Simulation summary

Compound	System	Method	Remark	Result
SiF3OH + H2O → SiF2(OH)2 + HF (gas-phase protonolysis)	-	ωB97X-D3(BJ)	-	change in entropy from reactants to products at 298 K and 1 bar -0.5 J/(mol K); ΔZPE of reaction -1.9 kJ mol⁻¹
the gas-phase ligand exchange MoOF4 + SiCl4 → MoOClF3 + SiCl3F	-	ωB97X-D3(BJ)	-	change in entropy from reactants to products at 298 K and 1 bar 22.7 J/(mol K); ΔZPE of reaction 0.7 kJ mol⁻¹
reaction BBr3(g) + Si2H6(g) → BBr2SiH3(g) + SiH3Br(g)	-	ωB97X-D3(BJ)	-	change in entropy from reactants to products at 298 K and 1 bar 19.0 J/(mol K)
bimolecular gas-phase exchange SiH(CH2CH3)2(CH3) + Zn(C2H5)2 → SiH(CH2CH3)3 + Zn(C2H5)(CH3)	-	ωB97X-D3(BJ)	-	change in entropy from reactants to products at 298 K and 1 bar -6.4 J/(mol K); ΔZPE of reaction -0.5 kJ mol⁻¹
the gas-phase protolysis V(N(CH3)2)4 + HCOOH → V(N(CH3)2)3(HCOO) + HN(CH3)2	-	ωB97X-D3(BJ)	-	change in entropy from reactants to products at 298 K and 1 bar 3.7 J/(mol K); ΔZPE of reaction 5.6 kJ mol⁻¹
gas-phase protolysis Ir(EtCp)(CO)2 + CH3OH → Ir(CH3O)(CO)2 + EtCpH	EtCpH: 1-ethylcyclopentadiene	ωB97X-D3(BJ)	-	change in entropy from reactants to products at 298 K and 1 bar 28.1 J/(mol K); ΔZPE of reaction -2.3 kJ mol⁻¹
insertion reaction PtCl2(CO)2 + GeH2 → Pt(GeH2Cl)Cl(CO)2 in the gas phase	-	ωB97X-D3(BJ)	-	change in entropy from reactants to products at 298 K and 1 bar -153.6 J/(mol K); ΔZPE of reaction 13.3 kJ mol⁻¹
the gas-phase oxidative addition RuH2(PF3)3 + SiH2Cl2 → RuH2(SiH2Cl)Cl(PF3)3	-	ωB97X-D3(BJ)	an atom bridges the metal and another atom in the product	change in entropy from reactants to products at 298 K and 1 bar -193.5 J/(mol K); ΔZPE of reaction 7.7 kJ mol⁻¹
gas-phase ligand exchange Ir(Me-amd)(CO)2 + Si2H6 → IrH(CO)2 + CH3NC(CH3)N(CH3)SiH2SiH3	Me-amd: N,N'-dimethylacetamidinate	ωB97X-D3(BJ)	-	change in entropy from reactants to products at 298 K and 1 bar 22.2 J/(mol K); ΔZPE of reaction 2.6 kJ mol⁻¹
the gas-phase protolysis Al(CH3)2I + HI → Al(CH3)I2 + CH4	-	ωB97X-D3(BJ)	-	change in entropy from reactants to products at 298 K and 1 bar -10.3 J/(mol K); ΔZPE of reaction 12.8 kJ mol⁻¹
the gas-phase ligand exchange Ni(tmeda)Cl2 + SiH3N(CH3)2 → Ni(N(CH3)2)(tmeda)Cl + SiH3Cl	tmeda: tetramethylethylenediamine	ωB97X-D3(BJ)	-	change in entropy from reactants to products at 298 K and 1 bar -14.2 J/(mol K); ΔZPE of reaction -4.5 kJ mol⁻¹
abstraction AlH(CH3)2(g) + CF3(g) → AlH(CH2)(CH3)(g) + CHF3(g)	-	ωB97X-D3(BJ)	-	change in entropy from reactants to products at 298 K and 1 bar -8.1 J/(mol K); ΔZPE of reaction 2.6 kJ mol⁻¹